a-In-Zn-O (cation ratio In:Zn = 1:1), Zn atom (neighbours O at 1.93, 1.99 and 1.99 Å; nearest metal Zn at 2.83 Å; 1.96 Å from the defect) at an O vacancy (charge +1; the missing O was bonded to 1 In and 2 Zn; nearest metals Zn at 1.7 Å, Zn at 2.0 Å, In at 2.4 Å, In at 3.4 Å and Zn at 3.6 Å)
functional: DFT-r2SCAN
remark: not checked against measurements; a learned potential made the glass; the structure isn't a minimum in HSE06; it may ionize in a larger cell; the isotropic part lacks core polarization; this form is never the stable one in HSE06
A_iso(⁶⁷Zn): 175 MHz
smallest-magnitude principal value of the ⁶⁷Zn hyperfine tensor: 165 MHz
⁶⁷Zn hyperfine principal value (intermediate in magnitude): 168 MHz
⁶⁷Zn hyperfine principal value (largest in magnitude): 192 MHz

a-Ga-Zn-O (cation ratio Ga:Zn = 1:2), Zn atom (neighbours O at 1.92, 1.94, 2.03 and 2.14 Å; H at 1.83 Å; nearest metal Zn at 2.79 Å; 1.83 Å from the defect) at interstitial H (charge 0; as H on metal; nearest metals Zn at 1.7 Å, Zn at 1.8 Å, Zn at 1.9 Å, Zn at 2.8 Å and Zn at 3.5 Å)
functional: HSE06 on r²SCAN geometries
remark: a learned potential made the glass; the structure isn't a minimum in HSE06; the isotropic part lacks core polarization; this form is never the stable one in HSE06
A_iso(⁶⁷Zn): -14.7 MHz
smallest-magnitude principal value of the ⁶⁷Zn hyperfine tensor: -6.2 MHz
⁶⁷Zn hyperfine principal value (intermediate in magnitude): -16.0 MHz
⁶⁷Zn hyperfine principal value (largest in magnitude): -21.9 MHz

amorphous In-Ga-Zn oxide (In:Ga:Zn = 2:1:1), Zn atom (neighbours O at 1.90, 1.98 and 1.99 Å; H at 1.80 Å; nearest metal Zn at 2.70 Å; 1.8 Å from the defect) at an O vacancy holding one H (charge 0; as H on metal; the missing O was bonded to 1 In, 1 Ga and 1 Zn; nearest metals Zn at 2.0 Å, Ga at 2.2 Å, In at 2.2 Å, Ga at 3.0 Å and Zn at 3.5 Å)
functional: HSE06 on r²SCAN geometries
remark: not checked against measurements; a learned potential made the glass; the structure isn't a minimum in HSE06; it may ionize in a larger cell; the isotropic part lacks core polarization; this form is never the stable one in HSE06
A_iso(⁶⁷Zn): 29.5 MHz
smallest-magnitude principal value of the ⁶⁷Zn hyperfine tensor: 26.4 MHz
⁶⁷Zn hyperfine principal value (intermediate in magnitude): 27.3 MHz
⁶⁷Zn hyperfine principal value (largest in magnitude): 35.0 MHz

In-Ga-Zn oxide (amorphous, 1:3:6 metal atomic ratio), Zn atom (neighbours O at 1.86, 1.90, 1.92 and 2.28 Å; nearest metal Zn at 2.89 Å; 2.9 Å from the defect) at interstitial H (charge 0; as H on metal; nearest metals Zn at 1.8 Å, Ga at 2.8 Å, Zn at 2.9 Å, Zn at 3.0 Å and Zn at 3.2 Å)
functional: HSE06 on r²SCAN geometries
remark: a learned potential made the glass; the structure isn't a minimum in HSE06; the isotropic part lacks core polarization; this form is never the stable one in HSE06
A_iso(⁶⁷Zn): -4.9 MHz
smallest-magnitude principal value of the ⁶⁷Zn hyperfine tensor: -4.7 MHz
⁶⁷Zn hyperfine principal value (intermediate in magnitude): -4.8 MHz
⁶⁷Zn hyperfine principal value (largest in magnitude): -5.0 MHz